Simulation summary

Compound & Symmetry & Case & Method & Volume [Å³ per atom] \\
\hline
InGa2Al2Sb5 & Imm2 & under 4 GPa & PBE+D3(BJ) & 28.3 \\